Computed values

clean Ru(0001) surface, reaction [C6H5N]H* + Ru(EtCp)(NC4H4) → [C6H5N]Ru(NC4H4)* + EtCpH (Ru(EtCp)(NC4H4) = (ethylcyclopentadienyl)(pyrrolyl)ruthenium) at a full inhibitor layer of aniline (bound by aniline → C6H6N* + ½ H2; 1.9 per nm²), in-plane cell area 1.57 nm² by r²SCAN+rVV10 (remark: not checked against measurements; other bonds change too) => reaction energy (from the separated reactants to the adsorbed products) -0.40 eV, reaction energy (from the separated reactants to the separated products) 0.01 eV
scission of surface-bound MoO2(CH3)Br into surface-bound MoO2Br and CH3 on Mo(321) by RPBE//rev-vdW-DF2 (remark: this method puts whole depositions too far uphill) => reaction energy (each species adsorbed separately) -0.85 eV